Compound & Symmetry & System & Theory & Work function φ [eV] \\
\hline
Pd5Au & C2/m & (100) surface, 11.3 Å film & r2SCAN+SOC & 5.28 \\